With HSE06 ΔSCF on r2SCAN+rVV10 geometries, we obtain for a surface Hf atom (bonded to 6 O, and to F of the adsorbate; 1.9 Å below the adsorbate-free surface's top heavy atom) beside intact adsorbed CHF3 on hydroxylated monoclinic HfO2(-111), with 2.3 terminal OH and 2.3 bridging OH per nm² (coverage 0.76 per nm²) (remark: its lab check passed, but had no case like this; less sure for a transition metal in a compound) a Hf 4f7/2 core-level shift with respect to the substrate line of 0.27 eV.